Computed values

RPBE//rev-vdW-DF2 run on reaction H2* + Cl* → HCl* + H* on Si-terminated tetragonal MoSi2(112) precovered with 8.1 Cl per nm², cell cross-section 1.24 nm^2 (remark: the surface itself rearranges; the layer rearranges into a lower form than its reference; the layer has a lower arrangement that the search missed; may include a further rebuilding of the surface) finished: E_act vs. separately adsorbed reactants = 1.39 eV, reverse activation energy relative to the separately adsorbed products = 1.82 eV
r²SCAN+rVV10//rev-vdW-DF2 run on the reaction RuOF4* + Si* → RuOF3* + SiF* on Ru(0001) precovered with 11.8 Si per nm², 1.02 nm² cell (remark: the same calculation in rev-vdW-DF2 missed its lab check on clean surfaces' barriers; the surface itself rearranges; an adsorbed state may be short-lived; it may split as it lands; the layer has a lower arrangement that the search missed; the barrier may be too high, as the path starts above the reactants' lowest state; the layer rearranges into a higher form than its reference, and a lower one may exist; only an estimate, as no saddle converged) finished: E_act vs. separately adsorbed reactants = 1.71 eV
r²SCAN+rVV10//rev-vdW-DF2 run on ZrI₄* + AlCl₃* → AlCl₃I* + ZrI₃* on the Al-terminated D023 ZrAl₃(110) surface (remark: the same calculation in rev-vdW-DF2 missed its lab check) finished: E_act vs. separately adsorbed reactants = 2.06 eV
optB88-vdW//rev-vdW-DF2 run on the reaction CH2CH* + O* → CH2C* + OH* on Rh(100) (remark: the same calculation in rev-vdW-DF2 missed its lab check) finished: E_act vs. separately adsorbed reactants = 0.93 eV
optB88-vdW//rev-vdW-DF2 run on reaction Ir(MeCp)(cod)* + O* → Ir(MeCp)* + cyclo[CH(O)CH2CH2CHCHCH2CH2CH]* on Ir(111) precovered with 5.0 O per nm², 1.61 nm² cell, cod: 1,5-cyclooctadiene (remark: the same calculation in rev-vdW-DF2 missed its lab check on clean surfaces' barriers; DFT didn't follow the whole path) finished: E_act vs. separately adsorbed reactants = 2.16 eV
optB88-vdW//rev-vdW-DF2 run on step MoO₂F₂* + Al* → MoO₂F* + AlF* on Mo(110) with a preadsorbed Al coverage of 14.3 nm⁻², cell cross-section 1.12 nm^2 (remark: the same calculation in rev-vdW-DF2 missed its lab check on clean surfaces' barriers; an adsorbed state may be short-lived; it may split as it lands; the path may rise further; only an estimate, as no saddle converged; further bonds break past the saddle) finished: E_act vs. separately adsorbed reactants = 0.86 eV
r²SCAN+rVV10//rev-vdW-DF2 run on reaction CuI* + Al* → AlI* + Cu* on Al/Cu-terminated θ-CuAl2(101) (remark: the same calculation in rev-vdW-DF2 missed its lab check) finished: E_act vs. separately adsorbed reactants = 0.52 eV